DFT results

| Crystal | Space group | System | experimental value | Theory | Calculated widest DOS gap near the Fermi level EF [eV] | Calculated gap between the highest occupied and lowest unoccupied levels [eV] |
|---|---|---|---|---|---|---|
| InAlN2 | Cm | under +1% of biaxial strain in the (10-10) plane (on the ordered crystal's own axes) | Al0.5In0.5N (alloy, wurtzite, P63mc): optical gap 2.56 eV (film, sputtered on sapphire, degenerate n-type 10^20-10^21 cm-3, Burstein-Moss shifted) | HSE06@PBE | 1.923 | 1.923 |